DFT results

Formula  Symmetry  Case  Method  Formation energy [eV/atom]
Ce₂IrPtSi₂ (cerium iridium platinum silicide)  Imm2, No. 44  m/n superlattice, m = 1, n = 1  HSE06  -1.16